HSE06 run on oxygen-vacancy–sulfur complex near the amorphous SiO2/amorphous InGaZnO4 interface (model no. 2), 1.2 Å from interface 1 on the amorphous InGaZnO4 side (remark: one site in one model; shallow levels aren't counted; includes a wider rearrangement of the stack; its depth differs with its charge) finished: preferred charge state for a Fermi level at the valence band top of amorphous InGaZnO4 = 2 e, stable defect charge for the Fermi level at the bottom of the conduction band of amorphous InGaZnO4 = 0.00 e